Calculated properties

* BeHg₄Se₃TeS (space group C2, No. 5): OFR2 (remark: doubtful: it includes the strain energy of another functional's geometry) mixing enthalpy with respect to Imm2 BeHg₄Se₃Te₂ and Imm2 BeHg₄Se₃S₂ -1.028 meV/atom